Calculated properties

Task: estimate the r2SCAN+SOC result for HfNb11 (010) (Cmmm, No. 65) (20.9 Å film).
Answer: near-Fermi-level density of states (DOS, window half-width ≈ 0.2 eV) 1.379 states/eV per atom

Q: What does TPSS give for substitutional Pb in Al (I4/mmm, No. 139) (1 in 36)?
A: The near-Fermi-level density of states (DOS, window half-width ≈ 0.4 eV) is 0.390 states/eV per atom.